Q: What does r²SCAN give for an O atom (bonded to 2 In and 2 Ga; 2.87 Å from the defect) at an O vacancy holding one H (charge -1; as H on metal; the missing O was bonded to 1 In, 1 Ga and 2 Zn; nearest metals Ga at 1.8 Å, Zn at 1.8 Å, In at 2.4 Å, Zn at 2.4 Å and Ga at 2.6 Å) in In-Ga-Zn oxide (amorphous, 3:2:1 metal atomic ratio) (remark: such values missed their lab check; a learned potential made the glass; it may ionize in a larger cell; metals trap two of the electrons, and in HSE06 such forms are almost never as stable as charge +1)?
A: The quadrupole coupling C_Q of ¹⁷O is -3.82 MHz and the field-gradient asymmetry η is 0.09.

Task: estimate the LAK on r2SCAN geometries result for an O atom (bonded to 2 Ga and 1 Zn; 3.11 Å from the defect) at an O vacancy (charge 0; the missing O was bonded to 3 Ga and 1 Zn; nearest metals Ga at 1.4 Å, Ga at 1.8 Å, Ga at 2.4 Å, Zn at 2.5 Å and Ga at 3.7 Å) in In-Ga-Zn oxide (amorphous, 1:4:1 metal atomic ratio) (remark: such values missed their lab check; a learned potential made the glass).
Answer: quadrupole coupling C_Q of ¹⁷O 3.91 MHz

Q: What does HSE06 on r2SCAN geometries give for an O atom (bonded to 4 Zn; 3.06 Å from the defect) at interstitial H (charge -1; as H on metal; nearest metals Zn at 1.6 Å, Zn at 1.7 Å, Zn at 2.0 Å, Zn at 2.6 Å and Zn at 3.4 Å) in amorphous In-Zn oxide (In:Zn = 1:3) (remark: such values missed their lab check; a learned potential made the glass; usually not the lowest form at this charge)?
A: The quadrupole coupling C_Q of ¹⁷O is 2.75 MHz.

Q: What does r²SCAN give for an O atom (bonded to 2 Ga and 2 Zn; 3.07 Å from the defect) at an O vacancy (charge 0; the missing O was bonded to 2 Ga and 1 Zn; nearest metals Zn at 1.3 Å, Ga at 1.6 Å, Ga at 2.8 Å, Ga at 3.2 Å and Ga at 3.5 Å) in a-GaZnO (Ga:Zn = 2:1) (remark: such values missed their lab check; a learned potential made the glass; includes a lasting rearrangement of the glass)?
A: The quadrupole coupling C_Q of ¹⁷O is -3.89 MHz and the field-gradient asymmetry η is 0.69.

Task: estimate the r²SCAN result for an O atom (bonded to 2 In and 2 Zn at 1.94 to 2.22 Å) in a-InZnO (In:Zn = 2:1) (quenched structure 7, no defects) (remark: such values missed their lab check; a learned potential made the glass).
Answer: quadrupole coupling C_Q of ¹⁷O 1.96 MHz and field-gradient asymmetry η 0.09

Q: What does HSE06 on r2SCAN geometries give for an O atom (bonded to 2 In and 2 Zn; 3.18 Å from the defect) at interstitial H (charge +1; as a hydroxyl; nearest metals Zn at 2.4 Å, Zn at 2.4 Å, Zn at 2.5 Å, In at 2.8 Å and Ga at 2.8 Å) in In-Ga-Zn oxide (amorphous, 1:3:6 metal atomic ratio) (remark: such values missed their lab check; a learned potential made the glass; includes a lasting rearrangement of the glass)?
A: The quadrupole coupling C_Q of ¹⁷O is -3.54 MHz.

Q: What does r²SCAN give for an O atom (bonded to 3 Ga at 1.86 to 2.00 Å) in a-InGaO (In:Ga = 1:2) (quenched structure 6, no defects) (remark: such values missed their lab check; a learned potential made the glass)?
A: The quadrupole coupling C_Q of ¹⁷O is 5.57 MHz and the field-gradient asymmetry η is 0.68.

Task: estimate the r²SCAN result for an O atom (bonded to 1 In and 2 Ga at 1.86 to 2.17 Å) in In-Ga-Zn oxide (amorphous, 5:1:3 metal atomic ratio) (quenched structure 6, no defects) (remark: such values missed their lab check; a learned potential made the glass).
Answer: quadrupole coupling C_Q of ¹⁷O 6.22 MHz and field-gradient asymmetry η 0.09

Task: estimate the HSE06 on r2SCAN geometries result for an O atom (bonded to 3 In and 1 Ga; 2.91 Å from the defect) (the higher in coupling of 2 such) at an O vacancy holding one H (charge +1; as H on metal; the missing O was bonded to 4 In; nearest metals In at 2.2 Å, In at 2.4 Å, In at 2.6 Å, In at 2.7 Å and Ga at 2.9 Å) in a-InGaO (In:Ga = 3:1) (remark: such values missed their lab check; a learned potential made the glass).
Answer: quadrupole coupling C_Q of ¹⁷O 3.04 MHz

Task: estimate the LAK on r2SCAN geometries result for an O atom (bonded to 1 In and 2 Zn; 3.77 Å from the defect) at an O vacancy (charge +2; the missing O was bonded to 1 Ga and 2 Zn; nearest metals Zn at 2.0 Å, Ga at 2.4 Å, Zn at 2.7 Å, Zn at 2.8 Å and Ga at 3.3 Å) in amorphous In-Ga-Zn oxide (In:Ga:Zn = 2:1:3) (remark: such values missed their lab check; a learned potential made the glass; includes a lasting rearrangement of the glass).
Answer: quadrupole coupling C_Q of ¹⁷O 3.95 MHz

Q: What does r²SCAN give for an O atom (bonded to 2 In and 2 Ga; 2.65 Å from the defect) at an O vacancy holding one H (charge -1; as H on metal; the missing O was bonded to 1 In and 2 Ga; nearest metals Ga at 2.0 Å, Ga at 2.2 Å, In at 2.3 Å, In at 2.8 Å and In at 3.5 Å) in a-InGaO (In:Ga = 1:1) (remark: such values missed their lab check; a learned potential made the glass; metals trap two of the electrons, and in HSE06 such forms are almost never as stable as charge +1; includes a lasting rearrangement of the glass)?
A: The quadrupole coupling C_Q of ¹⁷O is 3.16 MHz and the field-gradient asymmetry η is 0.63.

Task: estimate the HSE06 on r2SCAN geometries result for an O atom (bonded to 3 Ga; 3.30 Å from the defect) at an O vacancy with one H 2.9 Å away (charge -1; as H on metal; the missing O was bonded to 3 Ga; the metals nearest to the vacant site are Ga at 1.3 Å, Ga at 1.6 Å, Ga at 2.6 Å, Ga at 3.5 Å and Ga at 3.5 Å) in amorphous Ga2O3 (remark: such values missed their lab check; a learned potential made the glass; metals trap two of the electrons).
Answer: quadrupole coupling C_Q of ¹⁷O 5.90 MHz

Q: What does HSE06 on r2SCAN geometries give for an O atom (bonded to 2 Ga and 1 Zn; 2.92 Å from the defect) at interstitial H (charge -1; as H on metal; nearest metals Zn at 1.6 Å, Zn at 1.8 Å, In at 2.6 Å, Ga at 3.1 Å and Ga at 3.4 Å) in In-Ga-Zn oxide (amorphous, 2:3:1 metal atomic ratio) (remark: such values missed their lab check; a learned potential made the glass; usually not the lowest form at this charge; includes a lasting rearrangement of the glass)?
A: The quadrupole coupling C_Q of ¹⁷O is 3.73 MHz.

Task: estimate the HSE06 on r2SCAN geometries result for an O atom (bonded to 2 In and 1 Ga; 3.82 Å from the defect) at interstitial H (charge -1; as H on metal; nearest metals Zn at 1.6 Å, In at 1.9 Å, In at 3.0 Å, In at 3.4 Å and In at 3.5 Å) in In-Ga-Zn oxide (amorphous, 3:1:1 metal atomic ratio) (remark: such values missed their lab check; a learned potential made the glass; usually not the lowest form at this charge).
Answer: quadrupole coupling C_Q of ¹⁷O 5.03 MHz

Q: What does r²SCAN give for an O atom (bonded to 2 Ga and 1 Zn; 2.67 Å from the defect) at interstitial H (charge -1; as H on metal; nearest metals Zn at 1.7 Å, Ga at 1.7 Å, Zn at 2.8 Å, Ga at 3.1 Å and Ga at 3.1 Å) in amorphous Ga-Zn oxide (Ga:Zn = 5:1) (remark: such values missed their lab check; a learned potential made the glass; usually not the lowest form at this charge)?
A: The quadrupole coupling C_Q of ¹⁷O is 4.62 MHz and the field-gradient asymmetry η is 0.85.

Task: estimate the HSE06 on r2SCAN geometries result for an O atom (bonded to 3 In and 1 Zn; 2.67 Å from the defect) at an O vacancy with one H 2.0 Å away (charge -1; as H on metal; the missing O was bonded to 1 In and 3 Zn; the metals nearest to the vacant site are In at 1.6 Å, Zn at 1.9 Å, Zn at 2.1 Å, Zn at 2.6 Å and Zn at 3.3 Å) in a-InZnO (In:Zn = 1:1) (remark: such values missed their lab check; a learned potential made the glass; it may ionize in a larger cell; metals trap two of the electrons, and in HSE06 such forms are almost never as stable as charge +1).
Answer: quadrupole coupling C_Q of ¹⁷O -3.08 MHz